Calculated properties

Q: What does RPBE-D3//r2SCAN+rVV10 give for AlEt3 adsorbed on hydroxylated β-Ga2O3(010), with 5.8 terminal OH and 5.8 bridging OH per nm² (intact molecule, surface coverage 0.73 nm^-2) (remark: not checked against measurements; counts from the monomer, though the vapour can be largely dimers)?
A: The binding energy to the surface (negative if bound) is -1.58 eV.

Task: estimate the HSE06 on r2SCAN geometries result for In2O3 (Ia-3) with S on 2.08% of the O sites (9.5×10²⁰ cm⁻³) (periodic array of neutral dopants, at the undoped r2SCAN lattice, no spin-orbit coupling) (remark: this method missed its lab check; other states lie between the host-like edges).
Answer: calculated change in E_g with doping (host-like valence edge to host-like conduction edge) 0.079 eV

Task: estimate the HSE06 ΔSCF on r2SCAN geometries result for the yttrium–tungsten complex (Y_Zr–W_Hf) in ordered Hf0.5Zr0.5O2 [Pc, monoclinic] (polar orthorhombic phase, Hf and Zr in alternate (001) planes, charge +1, atom: Y with 8 O at 2.21 to 3.00 Å, part of the defect) (remark: such values missed their lab check, which had only other elements).
Answer: Y 3d binding energy minus that of yttrium substituting for hafnium in charge state -1 0.51 eV

Q: What does ωB97M-V//ωB97X-D3(BJ) give for the gas-phase ligand exchange MoO2F2 + SiH2I2 → MoO2FI + SiH2FI (remark: not checked against measurements)?
A: The enthalpy of activation at 298 K (singlet pathway, from separated reactants) is 40.1 kJ/mol.

Q: What does ωB97M-V/SMD//B3LYP-D4 give for the second transition state of water-phase Si-C scission in the low-k organosilicate model Si(OH)3-CH3 by OH⁻ (1 further explicit water, etchant at 1 mol/L, associative path; at this point: Si-C breaks and 2 H transfers)?
A: The WBI of the Si–C bond to the leaving group is 0.19, the IAO charge on the central Si atom is 1.89 e and the net atomic charge of the leaving C from IAO population analysis is -1.09 e.

Task: estimate the optB88-vdW on rev-vdW-DF2 geometries result for an ordered monolayer of the sulfonic acid C8H18O3S (R-SO3H → RSO3* + H*, R = octyl, H* on a surface anion) on pristine GaN(10-10) (remark: not checked against measurements; a small difference, which magnifies errors).
Answer: ΔE_rxn per additional molecule for a coverage change from 2.43 to 3.04 nm⁻² (exothermic if negative) -5.2 eV and ΔE_rxn per additional molecule for a coverage change from 3.04 to 4.06 nm⁻² (exothermic if negative) -3.5 eV

Task: estimate the HSE06 result for a silver-for-titanium substitution in antiferrodistortive O3SrTi (net magnetization 1 μB (q = 0), 2 μB (q = -1)) (remark: one charge is never the lowest (negative U); depends on the cell's size; may include a distortion of the host itself; such energies were too low in their lab check).
Answer: E_em for electron capture at q = 0 (vertical, if radiative) 1.27 eV and vertical valence-band-to-defect transition energy, initial charge 0 2.08 eV

Q: What does RPBE//rev-vdW-DF2 give for Al(iPr-amd)(CH3) adsorbed on Al/Cu-terminated θ-CuAl2(101) (iPr-amd: N,N'-diisopropylacetamidinate) (remark: the same calculation in rev-vdW-DF2 missed its lab check)?
A: The formation energy (reference phases: Al(s), CH4(g), NH3(g), H2(g)) is 8.35 eV.

Task: estimate the HSE06 result for the hydrogen–yttrium complex (H_i–Y_Zr) in monoclinic O2Zr (charge -1, spin 1/2, about C1 symmetry, nucleus: Zr with 7 O at 2.08 to 2.26 Å, 3.24 Å from the atom with the most spin) (remark: hardly checked against measurements for such a metal; this charge is never the stable one; the orbital term is left out, and may be large; the isotropic part lacks core polarization).
Answer: b(⁹¹Zr) (axial hf coupling, A∥ = a + 2b) -6.19 MHz

Task: estimate the PBEsol on r2SCAN geometries result for Ag_i in a-SiN:H ([H] = 20 at.%) (q = +1, E_F = E_g/2 above the VBM, average of the lowest-energy sites of all cells) (remark: not checked against measurements; the glass is a bond-switching model; the glass settled further in some cells; the guest binds to a flaw of the glass in some cells).
Answer: solution energy referenced to bulk Ag 1.66 eV and solution energy relative to an isolated Ag atom -1.42 eV

Task: estimate the RPBE on r2SCAN+rVV10 geometries result for lone magnesium atom on a free-standing one-layer GaSe membrane with one missing Se atom in the top face (remark: the same calculation in r2SCAN+rVV10 missed its lab check; may not be converged; a lower state that displaces an atom of the sheet isn't counted).
Answer: −ΔE_ads at the most stable site, relative to the free atom 0.18 eV and energy at the most stable site relative to an adatom on the pristine sheet -0.25 eV

Task: estimate the HSE06 ΔSCF on r2SCAN+rVV10 geometries result for a surface N atom (bonded to 2 Si, and to C of the adsorbate; 0.3 Å below the adsorbate-free surface's top heavy atom) beside intact adsorbed RuCp2 on adsorbate-free β-Si3N4(0001) (0.67 nm⁻² coverage) (remark: its lab check passed, but had no case like this; the surface is metastable, as it has a lower form; partly dissociated, with a bond stretched by over 18%).
Answer: N 1s binding energy (referenced to the vacuum level of the adsorbate-free surface, calibrated to one measured line) 402.95 eV and N 1s relative binding energy (substrate line set to zero) 0.29 eV

Q: What does r2SCAN ΔSCF give for the zirconium–zirconium complex (Zr_Al–Zr_Al) in w-AlN (charge -2, atom: Zr with 5 N at 2.14 to 2.73 Å and 1 Zr at 2.74 Å, part of the defect) (remark: such values missed their lab check, which had only other elements)?
A: The Zr 3d initial-state CLS vs. Zr_Al (q = +1) is -3.78 eV.

Task: estimate the r2SCAN+rVV10 result for the reaction La-O + H2 → La-H + H-O of one molecule with one La-O bond in amorphous phase of La2O3 (at one 2.39 Å bond picked for a low transition state and for a low product, with the attacked La bonded to 6 O, and the leaving O to 3 La at angles of 105° and 106° to the bond, with the molecule beside it, before it reacts) (remark: a learned potential made the glass).
Answer: separation between the La under attack and the departing O 2.41 Å, internuclear distance r between the target lanthanum and the molecule's hydrogen atom that attacks it 2.59 Å, distance of the transferred hydrogen from the incoming molecule's attacking hydrogen 0.77 Å and O(leaving)–H(transferred) distance 2.31 Å

Task: estimate the PBEsol ΔSCF on r2SCAN+rVV10 geometries result for a surface Rh atom (bonded to 9 Rh, and to 2 C of the adsorbate; level with the adsorbate-free surface's top heavy atom; one of 3 alike) beside the adsorbed product of the step C5H5* → C5H4* + H* (earlier: Cp is adsorbed alone) on bare (111)-oriented rhodium surface (1.01 nm⁻² coverage) (remark: its lab check passed, but had no case like this; the product may have lower forms).
Answer: E_B(Rh 3d5/2) (E_F = 0, calibrated to one experimental line) 307.17 eV and Rh 3d5/2 relative binding energy (substrate line set to zero) -0.05 eV

Task: estimate the r2SCAN result for a germanium dangling bond with two Si back-bonds and one Ge back-bond near the SiO2/Si0.75Ge0.25(001) interface, Si0.75Ge0.25 relaxed (0.9 Å into the Si0.75Ge0.25 from interface 1, total charge +1, reaction: Ge-H → bare Ge + H in a nearby bond) (remark: one path at one site in one model; the products have a lower arrangement; the same calculation in HSE06 missed its lab check).
Answer: FS energy w.r.t. neutral passivated site + h⁺ at E_VBM(Si0.75Ge0.25) 2.22 eV

Q: What does ωB97M-V/C-PCM//B3LYP-D4 give for the breaking of the Ta-O bond in a cluster model of Ta2O5, TaO(OH)2-OTaO(OH)2, on reaction with HBr in the aqueous phase (microsolvated by 3 additional H2O, c(preassociated etchant) = 1 mol/L, entering ligand first adds to the metal center) (remark: this method missed its lab check; the change with temperature is unreliable; the metal has fewer neighbors than in many solids, so may react far more easily than its film; the metal may hold too few waters; ωB97M-V's barriers on metals are below measured ones; forms with a further bridge, which can be much lower, were left out)?
A: The base-10 logarithm of the per-bond Eyring rate in s⁻¹ at 80 °C and a pre-associated etchant concentration of 1 mol L⁻¹ is 0.9.

Task: estimate the RPBE//rev-vdW-DF2 result for the reaction Ti(N(CH3)2)2(NH3)(Cp)* → Ti(HN(CH3)2)(N(CH3)2)(NH2)(Cp)* on N/Ti-terminated TiN(100) (remark: this method puts whole depositions too far uphill).
Answer: surface reaction energy ΔE, each adsorbate in its own cell -0.19 eV

Q: What does r2SCAN+rVV10//rev-vdW-DF2 give for SiH2Cl2 on Si-terminated TaSi2(10-12) with 7.9 preadsorbed CH3 per nm² (slab area 1.53 × 10⁻¹⁴ cm² per cell) (remark: the same calculation in rev-vdW-DF2 missed its lab check on clean surfaces; the surface itself rearranges; an adsorbed state may be short-lived; it may split as it lands; the layer has a lower arrangement that the search missed; it binds differently on the clean surface)?
A: The weakening of adsorption relative to the clean surface (positive if weaker) is 0.34 eV.

Task: estimate the rev-vdW-DF2 result for the reaction CNH2* → NH2* + C* on Al/Cu-terminated η2-CuAl(001) (axes b < c < a) (remark: not checked against measurements).
Answer: surface reaction energy ΔE, each adsorbate in its own cell -0.88 eV

Q: What does LAK on r2SCAN geometries give for an O atom (bonded to 3 In and 1 Zn; 3.48 Å from the defect) at an O vacancy holding one H (charge -1; as H on metal; the missing O was bonded to 1 Ga and 3 Zn; nearest metals Zn at 1.6 Å, Zn at 1.8 Å, Ga at 1.9 Å, Zn at 2.0 Å and In at 3.4 Å) in InGaZnO4 (amorphous) (remark: such values missed their lab check; a learned potential made the glass; metals trap two of the electrons, and in HSE06 such forms are almost never as stable as charge +1)?
A: The ¹⁷O quadrupole coupling C_Q (eQV_zz/h) is -2.88 MHz.

Task: estimate the HISS result for Sc on Zn's site in zinc-blende ZnS [F-43m] (net spin 0 μB at charge +1 and 1 μB at charge 0) (remark: such values missed their lab check).
Answer: Franck–Condon shift d_FC in charge state +1, from the geometry of charge state 0 0.41 eV, dimensionless Huang–Rhys coupling constant S for the defect relaxing in charge state +1 from its charge 0 geometry 12, effective phonon energy at charge +1, +1/0 configuration coordinate 32 meV, Franck–Condon shift d_FC in charge state 0, from the geometry of charge state +1 0.40 eV, dimensionless Huang–Rhys coupling constant S for the defect relaxing in charge state 0 from its charge +1 geometry 12 and effective phonon energy at charge 0, +1/0 configuration coordinate 31 meV

Task: estimate the result of a mean-field microkinetic model on r2SCAN+rVV10//rev-vdW-DF2 (worse than guessing on published processes) for thermal atomic layer deposition of ruthenium on Ru(10-11) from sequential pulses of ruthenocene, O3 and H2 (doses: 10 Pa for 2 s then 100 Pa for 10 s then 100 Pa for 10 s, with 5 s purges) (remark: this model missed its lab check; the model has no sink for the precursor's carbon, so any that stays limits growth; no sign that the precursor is stable; the window has gaps).
Answer: maximum deposition temperature within the ALD window, scanned from 50 to 400 °C 400 °C

Q: What does r2SCAN+rVV10 give for the etch step (*NH)SiF(CH3)2 + HCl(g) → *NH2 + SiClF(CH3)2(g) (HCl breaking the last Si-N back bond) on α-cristobalite SiO2(101) surface with 4.9 single silanols/nm² (simulation box with 1.63 nm² in-plane area) (remark: a proton is already shared or passed in the adsorbed state)?
A: The ΔE_ZPE of adsorption into the pre-reaction state is 0.15 eV.